DFT results

We ran r2SCAN on zirconium replacing aluminum in wurtzite aluminium nitride (charge state +1) and found that its distance between Zr and its 3 nearest N neighbours is 2.04 angstrom, its Zr–N stretching force constant for the 3 nearest N neighbors is 14.8 eV/Å², its interatomic distance r(Zr–N) to the 4th closest N atom is 2.07 angstrom and its bond-stretching force constant k between Zr and its 4th closest N atom is 12.1 eV/Å².